Computed values

* monoclinic HfO2 (P21/c), S on O's site next to W on Hf's site, charge -1, spin 3/2, on the O site with 3 Hf at a mean 2.08 Å, about C1 symmetry: HSE06 net unpaired spin on all hafnium atoms combined 0.14 electrons, net unpaired spin on all oxygen atoms combined 0.59 electrons, net unpaired spin on all sulfur atoms combined 0.08 electrons, net unpaired spin on all tungsten atoms combined 2.20 electrons